Computed values

Compound  Symmetry  Theory  Result
C$_9$H$_{11}$AlO$_2$S  P-1  r²SCAN+rVV10 shifted to the HSE06 gap  optical absorption edge at 1 μm⁻¹ (direct transitions only) 5.05 eV; calculated onset energy in excess of the band gap E$_g$ 0.11 eV; optical absorption edge at 10 μm⁻¹ (direct transitions only) 5.59 eV; direct contribution to the absorption coefficient at 589 nm 0.00 per μm; ideal PCE at 0.5 μm absorber thickness (direct transitions only) 0.0 %
TiIrGe  Pnma  r2SCAN  average volume of titanium atoms by Bader partitioning 10.2 Å3; average volume of iridium atoms by Bader partitioning 20.7 Å3; average volume of germanium atoms by Bader partitioning 14.8 Å3
IrAs3  Im-3  r²SCAN with spin–orbit coupling  valence-band spin splitting Δ$_v$ 0.00 meV; spin-splitting coefficient α$_{VB}$ 0.00 eV Å; CB split-off energy 0.17 eV; spin splitting Δ$_{CB}$ 0.00 meV; CB spin-splitting coefficient α 0.00 eV Å
In2GaCrO6  R3  HSE06  calculated E$_g$^dir 3.66 eV